Calculated properties

When Mo diffusion along the [1-100] symmetric tilt boundary with a (11-23) boundary plane in hcp Ru is calculated with r²SCAN (remark: this method missed its lab check; may depend on the cell's width), the Mo interstitial(cy) migration barrier along [11-2-2] is 1.51 eV.